Within rev-vdW-DF2//r2SCAN+rVV10, the reaction [C4H9S]* + HfCl4 → Cl* + [C4H9S]HfCl3 at a full inhibitor layer of butanethiol (bound by BuSH + OH* → C4H9S* + H2O; 5.8 per nm²) on hydroxylated (0001) surface of hexagonal La2O3 with 10.0 OH groups per nm² (lateral cell area: 1.20 nm²) (remark: not checked against measurements; a higher saddle may lie on the way; from a constrained structure, not a true saddle; other bonds change too; the slab has a lower form; the surface has many forms, and lower ones may exist) is found to have a ΔE‡ relative to the separated reactants of 2.20 eV and an activation barrier relative to the adsorbed state of 2.51 eV. The reaction Mo(cht)(CO)3 → Mo(cht)(CO)2* + CO* (Mo(cht)(CO)3 = tricarbonyl(cycloheptatriene)molybdenum) at a full inhibitor layer of butanethiol (bound by BuSH → C4H9S* + ½ H2; 6.1 per nm²) on clean W(110) surface (lateral cell area: 1.48 nm²) was studied in rev-vdW-DF2//r2SCAN+rVV10 (remark: not checked against measurements; from a constrained structure, not a true saddle; the inhibitors move aside, over an unknown barrier), where its ΔE‡ relative to the separated reactants equals 7.97 eV and its shift of the transition-state energy by the inhibitor, inhibited less uninhibited surface, each at its best site equals 13.19 eV. The reaction CoCp2 → C10H9Co* + H* (by C-H scission; CoCp2 = bis(cyclopentadienyl)cobalt) at a full inhibitor layer of butanethiol (bound by BuSH → C4H9S* + ½ H2; 5.7 per nm²) on clean Ru(0001) surface (lateral cell area: 1.57 nm²) was studied in r2SCAN+rVV10 (remark: not checked against measurements; a structure isn't fully relaxed; from a constrained structure, not a true saddle; the inhibitors move aside, over an unknown barrier), where its ΔE‡ relative to the separated reactants equals 4.18 eV, its activation barrier relative to the adsorbed state equals 4.71 eV and its shift of the transition-state energy by the inhibitor, inhibited less uninhibited surface, each at its best site equals 5.79 eV. Within r2SCAN+rVV10, the reaction Hf(NMe2)4 → C8H23HfN4* + H* (by C-H scission, on the surface's metal atoms; Hf(NMe2)4 = tetrakis(dimethylamido)hafnium) at a full inhibitor layer of ethanol (bound by EtOH → C2H5O* + ½ H2; 7.8 per nm²), less one molecule per cell, on bare TaN(100) (cubic, distorted) (lateral cell area: 1.54 nm²) (remark: not checked against measurements; the ideal slab's distortion is peculiar to this cell) is found to have a ΔE‡ relative to the separated reactants of 1.77 eV and a shift of the transition-state energy by the inhibitor, inhibited less uninhibited surface, each at its best site of 5.20 eV. Within ωB97M-V//r2SCAN+rVV10, the reaction [C2H3O2]* + HfCpCl3 → Cl* + [C2H3O2]Hf(C5H5)Cl2* (HfCpCl3 = trichloro(cyclopentadienyl)hafnium) at a full inhibitor layer of acetic acid (bound by AcOH + OH* → C2H3O2* + H2O; 6.7 per nm²), less one molecule per cell, on amorphous HfO2 with 6.7 OH per nm² (1.19 nm² cell) (remark: not checked against measurements; an unconfirmed saddle; one patch of a glass that a learned potential made; other bonds change too) is found to have a ΔE‡ relative to the separated reactants of -0.12 eV and an activation barrier relative to the adsorbed state of 1.18 eV. Within r2SCAN+rVV10, the reaction [C5H7O2]* + TiCl4 → Cl* + [C5H7O2]TiCl3* at a full inhibitor layer of acetylacetone (enol) (bound by Hacac → C5H7O2* + ½ H2; 3.4 per nm²), less one molecule per cell, on clean TiN(100) surface (lateral cell area: 1.78 nm²) (remark: not checked against measurements; from a constrained structure, not a true saddle; the top may be a constrained point on the way into the layer) is found to have a ΔE‡ relative to the separated reactants of -0.52 eV. Within rev-vdW-DF2//r2SCAN+rVV10, the reaction CoCp(CO)2 → Co(C5H5)(CO)* + CO* (CoCp(CO)2 = dicarbonyl(cyclopentadienyl)cobalt) at a full inhibitor layer of acetylacetone (enol) (bound by Hacac → C5H7O2* + ½ H2; 2.7 per nm²) on clean Cu(111) surface (lateral cell area: 1.48 nm²) (remark: not checked against measurements; a higher saddle may lie on the way; the inhibitors move aside, over an unknown barrier) is found to have a ΔE‡ relative to the separated reactants of -0.02 eV, an activation barrier relative to the adsorbed state of 0.30 eV and a shift of the transition-state energy by the inhibitor, inhibited less uninhibited surface, each at its best site of 0.58 eV. Within rev-vdW-DF2//r2SCAN+rVV10, the reaction [C4H12NSi]* + Ru(tmm)(CO)3 → [C4H12NSi]Ru(tmm)(CO)2* + CO (Ru(tmm)(CO)3 = tricarbonyl(trimethylenemethane)ruthenium) at a full inhibitor layer of bis(dimethylamino)dimethylsilane (bound by SiMe2(NMe2)2 + H* → SiC4H12N* + C2H7N; 2.0 per nm²) on amorphous MoO3 with 4.1 OH/nm² (model of the native oxide on Mo) (lateral cell area: 1.46 nm²) (remark: not checked against measurements; an unconfirmed saddle; one patch of a glass that a learned potential made) is found to have a ΔE‡ relative to the separated reactants of 1.27 eV and an activation barrier relative to the adsorbed state of 1.71 eV.